r²SCAN+U shifted to the HSE06 gap gives CaY$_3$Ti$_4$O$_{12}$ [P1] a calculated absorption onset relative to the band gap of 0.18 eV, a direct optical absorption onset E$_{onset}$ at 10 μm⁻¹ of 1.90 eV, a direct absorption coefficient at 589 nm of 23 per μm and a photovoltaic efficiency limit of a 0.5 μm film from direct optical transitions of 24.1 %.

r²SCAN predicts that NiPt$_4$Cu$_4$ [I4/mmm] has a net spin moment of 0.00 μB per atom.